Calculated properties

We ran PBEsol on Ag [Fm-3m] and found that its density of states within about 0.4 eV of the Fermi level is 0.278 states/eV per atom.

We ran AM05 on intermetallic Mn₃Co₂Pt₃Ni₄ [P4mm] and found that its density of states within about 0.4 eV of the Fermi level is 1.311 states/eV per atom, its spin polarisation near the Fermi level is -8.44 % and its largest spin moment on one atom is 3.419 μB.